DFT results

alpha-Al2O3, point defect Mg_{i}, with the pure elements as reservoirs / HSE (remark: a lower state may be missing; not checked against measurements) / formation energy for EF in the middle of the band gap: 2.42 eV / equilibrium charge state for a mid-gap Fermi level: 2 e / energy of formation for net charge +2 with the electron chemical potential at the VBM: -5.69 eV / energy of formation for net charge +1 with the electron chemical potential at the VBM: 2.01 eV / energy of formation for net charge 0 with the electron chemical potential at the VBM: 9.81 eV
bixbyite In2O3 (Ia-3), C on In's site, on the 24d site with 6 O neighbours at a mean 2.19 Å, with the pure elements as reservoirs / rev-vdW-DF2 with HSE06 band edges (remark: not checked against measurements) / formation energy for EF in the middle of the band gap: 2.12 eV / equilibrium charge state for a mid-gap Fermi level: 1 e
GeAsSe (Pnna), point defect Cl_{i}, with the pure elements as reservoirs / r2SCAN+rVV10 with HSE06 band edges (remark: a lower state may be missing; not converged with the cell's size; not checked against measurements) / formation energy for EF in the middle of the band gap: 0.31 eV / equilibrium charge state for a mid-gap Fermi level: 1 e
quartz (SiO2) (P3221), point defect Ag_{i}, with the pure elements as reservoirs / HSE (remark: a lower state may be missing; not checked against measurements) / formation energy for EF in the middle of the band gap: 2.76 eV / equilibrium charge state for a mid-gap Fermi level: 1 e / energy of formation for net charge +2 with the electron chemical potential at the VBM: -1.40 eV / energy of formation for net charge +1 with the electron chemical potential at the VBM: -1.15 eV / energy of formation for net charge -1 with the electron chemical potential at the VBM: 11.00 eV
ordered Hf0.5Zr0.5O2 (Cmmm), point defect C_{Hf}, with the pure elements as reservoirs / HSE (remark: a hybrid suits this metal reservoir poorly; not checked against measurements) / formation energy for EF in the middle of the band gap: 9.52 eV / equilibrium charge state for a mid-gap Fermi level: 0.00 e / energy of formation for net charge +4 with the electron chemical potential at the VBM: 5.87 eV / energy of formation for net charge 0 with the electron chemical potential at the VBM: 9.52 eV / energy of formation for net charge -2 with the electron chemical potential at the VBM: 18.16 eV
Al5Y3O12 garnet, point defect Ti_{i}, with the pure elements as reservoirs / rev-vdW-DF2 with HSE06 band edges (remark: a lower state may be missing; an unsure finite-size correction; not checked against measurements) / formation energy for EF in the middle of the band gap: 1.53 eV / equilibrium charge state for a mid-gap Fermi level: 3 e
zinc-blende InSb (F-43m), interstitial Na, with the pure elements as reservoirs / HSE (remark: an unsure finite-size correction; a lower state may be missing; not checked against measurements) / formation energy for EF in the middle of the band gap: -0.44 eV / equilibrium charge state for a mid-gap Fermi level: 1 e / energy of formation for net charge +1 with the electron chemical potential at the VBM: -0.62 eV
rhombohedral GeTe, point defect Mg_{i}, with the pure elements as reservoirs / rev-vdW-DF2 with HSE06 band edges (remark: a lower state may be missing; not checked against measurements) / formation energy for EF in the middle of the band gap: 0.56 eV / equilibrium charge state for a mid-gap Fermi level: 2 e
CuAu-I Ga0.5Al0.5As, point defect Ag_{Al}, an ordered alloy, with the pure elements as reservoirs / r2SCAN with HSE06 band edges (remark: not checked against measurements) / formation energy for EF in the middle of the band gap: 2.77 eV / equilibrium charge state for a mid-gap Fermi level: -1 e
γ-InSe (R3m), interstitial C, with the pure elements as reservoirs / rev-vdW-DF2 with HSE06 band edges (remark: a lower state may be missing; not checked against measurements) / formation energy for EF in the middle of the band gap: 4.55 eV / equilibrium charge state for a mid-gap Fermi level: 0.00 e
ordered Ge0.25Si0.75 (P-4m2), point defect Mo_{i}, an ordered alloy, with the pure elements as reservoirs / r2SCAN with HSE06 band edges (remark: a lower state may be missing; not checked against measurements) / formation energy for EF in the middle of the band gap: 2.52 eV / equilibrium charge state for a mid-gap Fermi level: 0.00 e
GaInZnO4 (R3m), point defect Cd_{Ga}, with the pure elements as reservoirs / rev-vdW-DF2 with HSE06 band edges (remark: not converged with the cell's size; not checked against measurements) / formation energy for EF in the middle of the band gap: 3.79 eV / equilibrium charge state for a mid-gap Fermi level: -1 e
normal spinel Al2MgO4, point defect C_{Al}, with the pure elements as reservoirs / rev-vdW-DF2 with HSE06 band edges (remark: not checked against measurements) / formation energy for EF in the middle of the band gap: 9.22 eV / equilibrium charge state for a mid-gap Fermi level: 1 e
ferroelectric NbLiO3 (R3c), point defect Mg_{Nb}, in the growth that favours it most, with chemical potentials relative to the elements of -4.92 eV for Mg and -7.72 eV for Nb / r2SCAN with HSE06 band edges (remark: not checked against measurements) / formation energy for EF in the middle of the band gap: 2.00 eV
ferroelectric TaLiO3 (R3c), point defect Si_{Li}, with the pure elements as reservoirs / r2SCAN with HSE06 band edges (remark: not checked against measurements) / formation energy for EF in the middle of the band gap: -1.79 eV / equilibrium charge state for a mid-gap Fermi level: 3 e
anatase TiO2 (I41/amd), Al on Ti's site, with the pure elements as reservoirs / r2SCAN with HSE06 band edges (remark: not checked against measurements) / formation energy for EF in the middle of the band gap: 2.11 eV / equilibrium charge state for a mid-gap Fermi level: -1 e